Computed values

At the optB88-vdW//rev-vdW-DF2 level, SiH3SiH2SiH2* on acac-precovered CoSi(100) (mixed Co–Si termination, 2.6 acac ligands/nm²) (1.56 nm² cell, acac: acetylacetonate) (remark: the same calculation in rev-vdW-DF2 missed its lab check on clean surfaces; an adsorbate has partly split; an adsorbed state may be short-lived; the clean surface was searched harder than the layer; the clean surface's cell may differ in width) shows a ΔΔE_ads vs. clean surface (positive = weaker binding) of 2.08 eV.